Simulation summary

r²SCAN run on monoclinic Zr3FeIr2Ga2Al (Cm, monoclinic) finished: electrons per atom (filled shells, Ga 4s) = 1.2, band centre from the Fermi level (filled shells, Ga 4s) = -6.92 eV, electrons per atom (filled shells, Ga 4p) = 2.4, band centre from the Fermi level (filled shells, Ga 4p) = -2.98 eV, electrons per atom (filled shells, Al 3p) = 2.3, band centre from the Fermi level (filled shells, Al 3p) = -3.00 eV
r2SCAN+rVV10 run on trigonal Li3Ba6I14 (P3, trigonal) finished: electrons per atom (filled shells, Ba 5p) = 6.0, band centre from the Fermi level (filled shells, Ba 5p) = -16.24 eV, electrons per atom (filled shells, I 5p) = 5.7, band centre from the Fermi level (filled shells, I 5p) = -5.42 eV
r²SCAN run on orthorhombic ordered In0.75Ga0.25 (Imm2, orthorhombic) finished: electrons per atom (filled shells, In 5s) = 1.3, band centre from the Fermi level (filled shells, In 5s) = -4.49 eV, electrons per atom (filled shells, In 5p) = 1.7, band centre from the Fermi level (filled shells, In 5p) = -3.74 eV, electrons per atom (filled shells, Ga 4s) = 1.4, band centre from the Fermi level (filled shells, Ga 4s) = -5.21 eV
r²SCAN run on tetragonal Y5Al2As (I4/mcm, tetragonal) finished: electrons per atom (filled shells, Y 4d) = 2.1, band centre from the Fermi level (filled shells, Y 4d) = -1.69 eV, electrons per atom (filled shells, Al 3p) = 2.4, band centre from the Fermi level (filled shells, Al 3p) = -1.73 eV, electrons per atom (filled shells, As 4s) = 1.6, band centre from the Fermi level (filled shells, As 4s) = -11.18 eV
r2SCAN+U run on tetragonal CaMnMo2O8 (I-4m2, tetragonal) finished: electrons per atom (filled shells, Mn 3d) = 5.1, band centre from the valence band top (filled shells, Mn 3d) = -1.77 eV, electrons per atom (filled shells, Mo 4d) = 3.4, band centre from the valence band top (filled shells, Mo 4d) = -4.05 eV, electrons per atom (filled shells, O 2p) = 4.9, band centre from the valence band top (filled shells, O 2p) = -2.35 eV
r2SCAN+rVV10 run on triclinic C12H8BrCuN2 (P-1, triclinic) finished: electrons per atom (filled shells, C 2p) = 2.5, band centre from the valence band top (filled shells, C 2p) = -6.26 eV, electrons per atom (filled shells, Br 4p) = 5.7, band centre from the valence band top (filled shells, Br 4p) = -2.80 eV
r²SCAN run on BaPd12Ge6 (R-3m) finished: electrons per atom (filled shells, Ba 5p) = 6.0, band centre from the Fermi level (filled shells, Ba 5p) = -13.84 eV, electrons per atom (filled shells, Pd 4d) = 9.3, band centre from the Fermi level (filled shells, Pd 4d) = -3.37 eV, electrons per atom (filled shells, Ge 4s) = 1.4, band centre from the Fermi level (filled shells, Ge 4s) = -9.44 eV
r²SCAN run on monoclinic Sr2AgBiO6 (P21/c, monoclinic) finished: electrons per atom (filled shells, O 2p) = 5.1, band centre from the valence band top (filled shells, O 2p) = -1.54 eV
r²SCAN run on Ti4GaCN2 (P63/mmc) finished: electrons per atom (filled shells, C 2p) = 3.4, band centre from the Fermi level (filled shells, C 2p) = -3.57 eV, electrons per atom (filled shells, N 2p) = 4.1, band centre from the Fermi level (filled shells, N 2p) = -5.32 eV
r2SCAN+rVV10 run on RbLiTiCl6 (P312) finished: electrons per atom (filled shells, Rb 4p) = 6.0, band centre from the valence band top (filled shells, Rb 4p) = -8.40 eV, electrons per atom (filled shells, Ti 3d) = 2.4, electrons per atom (filled shells, Cl 3p) = 5.5, band centre from the valence band top (filled shells, Cl 3p) = -1.34 eV
r²SCAN run on orthorhombic WCrRhIr (Pmmm, orthorhombic) finished: electrons per atom (filled shells, W 5d) = 4.8, band centre from the Fermi level (filled shells, W 5d) = -3.36 eV, electrons per atom (filled shells, Cr 3d) = 5.0, band centre from the Fermi level (filled shells, Cr 3d) = -2.17 eV, electrons per atom (filled shells, Rh 4d) = 8.2, band centre from the Fermi level (filled shells, Rh 4d) = -3.43 eV
r2SCAN+rVV10 run on monoclinic Y4BiAsTe2 (P2/m, monoclinic) finished: electrons per atom (filled shells, Y 4d) = 2.1, electrons per atom (filled shells, Bi 6s) = 1.5, band centre from the Fermi level (filled shells, Bi 6s) = -11.54 eV, electrons per atom (filled shells, Bi 6p) = 3.8, band centre from the Fermi level (filled shells, Bi 6p) = -2.93 eV, electrons per atom (filled shells, As 4s) = 1.5
r2SCAN+U run on Ag3PuCl2F6 (C2/m) finished: electrons per atom (filled shells, Cl 3p) = 5.5, band centre from the Fermi level (filled shells, Cl 3p) = -2.79 eV, electrons per atom (filled shells, F 2p) = 5.4, band centre from the Fermi level (filled shells, F 2p) = -4.68 eV
r2SCAN+rVV10 run on C3H10BaNO9P3 (P-1) finished: electrons per atom (filled shells, Ba 5p) = 6.0, band centre from the valence band top (filled shells, Ba 5p) = -9.42 eV, electrons per atom (filled shells, C 2p) = 3.2, band centre from the valence band top (filled shells, C 2p) = -4.40 eV, electrons per atom (filled shells, P 3p) = 1.3, band centre from the valence band top (filled shells, P 3p) = -4.74 eV
r²SCAN run on orthorhombic Y3Pt3InSn2 (Amm2, orthorhombic) finished: electrons per atom (filled shells, In 5p) = 2.3, band centre from the Fermi level (filled shells, In 5p) = -2.72 eV, electrons per atom (filled shells, Sn 5s) = 1.3, band centre from the Fermi level (filled shells, Sn 5s) = -7.97 eV, electrons per atom (filled shells, Sn 5p) = 2.9, band centre from the Fermi level (filled shells, Sn 5p) = -3.17 eV
r²SCAN run on orthorhombic Pb4Hf2Sb2O13 (Imm2, orthorhombic) finished: electrons per atom (filled shells, Pb 6s) = 1.8, band centre from the valence band top (filled shells, Pb 6s) = -5.52 eV, electrons per atom (filled shells, Pb 6p) = 1.0, band centre from the valence band top (filled shells, Pb 6p) = -2.96 eV, electrons per atom (filled shells, Hf 5d) = 1.7, band centre from the valence band top (filled shells, Hf 5d) = -3.20 eV
r²SCAN run on orthorhombic Na2BeSe2 (Ibam, orthorhombic) finished: electrons per atom (filled shells, Se 4p) = 4.9, band centre from the valence band top (filled shells, Se 4p) = -1.63 eV
r²SCAN run on monoclinic La2Cu2As3O (P21/m, monoclinic) finished: electrons per atom (filled shells, As 4s) = 1.6, band centre from the Fermi level (filled shells, As 4s) = -10.84 eV, electrons per atom (filled shells, As 4p) = 3.7, band centre from the Fermi level (filled shells, As 4p) = -2.89 eV, electrons per atom (filled shells, O 2p) = 4.7, band centre from the Fermi level (filled shells, O 2p) = -3.49 eV
r2SCAN+rVV10 run on orthorhombic RbLaMgTe3 (Cmcm, orthorhombic) finished: electrons per atom (filled shells, Rb 4p) = 6.0, band centre from the valence band top (filled shells, Rb 4p) = -10.75 eV, electrons per atom (filled shells, La 5d) = 1.9, electrons per atom (filled shells, La 4f) = 0.2, band centre from the valence band top (filled shells, La 4f) = -0.71 eV, electrons per atom (filled shells, Te 5s) = 1.8
r²SCAN run on LaWN3 (R3c) finished: electrons per atom (filled shells, La 5d) = 1.2, band centre from the valence band top (filled shells, La 5d) = -3.11 eV, electrons per atom (filled shells, La 4f) = 0.2, band centre from the valence band top (filled shells, La 4f) = -1.86 eV, electrons per atom (filled shells, W 5d) = 3.4, band centre from the valence band top (filled shells, W 5d) = -4.26 eV
r2SCAN+rVV10 run on tetragonal YGaSnBr6 (P42nm, tetragonal) finished: electrons per atom (filled shells, Y 4d) = 1.7, electrons per atom (filled shells, Ga 4s) = 1.9, band centre from the valence band top (filled shells, Ga 4s) = -3.17 eV, electrons per atom (filled shells, Ga 4p) = 0.9, electrons per atom (filled shells, Sn 5s) = 1.9, band centre from the valence band top (filled shells, Sn 5s) = -5.46 eV
r²SCAN run on monoclinic ordered Ta2.5Nb0.5Ru2 (C2/m, monoclinic) finished: electrons per atom (filled shells, Ta 5d) = 3.9, band centre from the Fermi level (filled shells, Ta 5d) = -3.21 eV, electrons per atom (filled shells, Nb 4d) = 4.1, band centre from the Fermi level (filled shells, Nb 4d) = -3.18 eV, electrons per atom (filled shells, Ru 4d) = 7.3, band centre from the Fermi level (filled shells, Ru 4d) = -3.64 eV
r²SCAN run on tetragonal CeTcPH (P4/nmm, tetragonal) finished: electrons per atom (filled shells, P 3p) = 3.4, band centre from the Fermi level (filled shells, P 3p) = -4.35 eV, electrons per atom (filled shells, H 1s) = 1.1, band centre from the Fermi level (filled shells, H 1s) = -4.46 eV
r2SCAN+rVV10 run on monoclinic C4H5N5O2 (P21/c, monoclinic) finished: electrons per atom (filled shells, C 2p) = 2.5, band centre from the valence band top (filled shells, C 2p) = -5.32 eV, electrons per atom (filled shells, H 1s) = 0.4, band centre from the valence band top (filled shells, H 1s) = -6.92 eV, electrons per atom (filled shells, O 2p) = 4.9, band centre from the valence band top (filled shells, O 2p) = -2.74 eV
r²SCAN run on monoclinic PdRuTe4 (P21/c, monoclinic) finished: electrons per atom (filled shells, Te 5p) = 4.0, band centre from the Fermi level (filled shells, Te 5p) = -4.00 eV
r²SCAN run on tetragonal Rh4ZnGe2 (P4/mmm, tetragonal) finished: electrons per atom (filled shells, Rh 4d) = 8.5, band centre from the Fermi level (filled shells, Rh 4d) = -2.54 eV, electrons per atom (filled shells, Zn 3d) = 9.9, band centre from the Fermi level (filled shells, Zn 3d) = -7.51 eV, electrons per atom (filled shells, Ge 4s) = 1.4, band centre from the Fermi level (filled shells, Ge 4s) = -9.73 eV
r2SCAN+rVV10 run on monoclinic Rb2TlSbCl6 (P21/c, monoclinic) finished: electrons per atom (filled shells, Rb 4p) = 6.0, band centre from the valence band top (filled shells, Rb 4p) = -10.32 eV, electrons per atom (filled shells, Tl 6s) = 1.9, band centre from the valence band top (filled shells, Tl 6s) = -4.08 eV, electrons per atom (filled shells, Tl 6p) = 0.8, electrons per atom (filled shells, Sb 5s) = 1.9
r2SCAN+rVV10 run on tetragonal Cs2K2TiO4 (I-42m, tetragonal) finished: electrons per atom (filled shells, Cs 5p) = 5.9, band centre from the valence band top (filled shells, Cs 5p) = -7.52 eV, electrons per atom (filled shells, K 3p) = 6.0, band centre from the valence band top (filled shells, K 3p) = -12.04 eV, electrons per atom (filled shells, Ti 3d) = 2.2, band centre from the valence band top (filled shells, Ti 3d) = -1.44 eV
r²SCAN run on monoclinic Ba3Sr2Au3 (Cm, monoclinic) finished: electrons per atom (filled shells, Ba 5p) = 6.0, band centre from the Fermi level (filled shells, Ba 5p) = -14.56 eV, electrons per atom (filled shells, Au 5d) = 9.9, band centre from the Fermi level (filled shells, Au 5d) = -4.85 eV
r²SCAN run on orthorhombic Au6ZnSn2 (Cmmm, orthorhombic) finished: electrons per atom (filled shells, Au 5d) = 9.7, band centre from the Fermi level (filled shells, Au 5d) = -4.57 eV, electrons per atom (filled shells, Zn 3d) = 10, band centre from the Fermi level (filled shells, Zn 3d) = -7.65 eV, electrons per atom (filled shells, Sn 5s) = 1.7, band centre from the Fermi level (filled shells, Sn 5s) = -6.92 eV
r2SCAN+rVV10 run on orthorhombic CH7NO (Pbca, orthorhombic) finished: electrons per atom (filled shells, C 2p) = 3.0, band centre from the valence band top (filled shells, C 2p) = -4.62 eV, electrons per atom (filled shells, H 1s) = 0.6, band centre from the valence band top (filled shells, H 1s) = -5.53 eV, electrons per atom (filled shells, O 2p) = 4.9, band centre from the valence band top (filled shells, O 2p) = -3.07 eV
r²SCAN run on tetragonal Zr2CuSb3 (P-4m2, tetragonal) finished: electrons per atom (filled shells, Zr 4d) = 3.2, band centre from the Fermi level (filled shells, Zr 4d) = -2.13 eV, electrons per atom (filled shells, Cu 3d) = 9.7, band centre from the Fermi level (filled shells, Cu 3d) = -2.97 eV, electrons per atom (filled shells, Sb 5s) = 1.6, band centre from the Fermi level (filled shells, Sb 5s) = -9.40 eV